Simulation summary

orthorhombic ZnHfO₃ (Pnma) was studied in DFT-PBEsol, where its electron effective mass equals 0.35 electron masses.
trigonal KCdBiCl₆ (P312) was studied in AM05, where its electron effective mass equals 1.22 electron masses.
monoclinic AlGa₃Ti₂O₁₀ (Cm) was studied in DFT (r2SCAN), where its electron effective mass equals 1.81 electron masses.
Within DFT (r2SCAN), a 2D sheet of orthorhombic GaAlS₃ (Cmc2₁) (2-layer slab) is found to have an electron effective mass of 0.34 electron masses.